First-principles data

- Ga2AsSb in I-42d, (110) surface, 4.2 Å film: evGW0@r²SCAN calculated band gap 2.7 eV; vs expt.: bulk GaAs0.5Sb0.5 (alloy, F-43m): band gap 0.81 eV
- TiSi3C4 in Cm, (010) surface, 7.8 Å film: DFT (r2SCAN) electron affinity 3.7 eV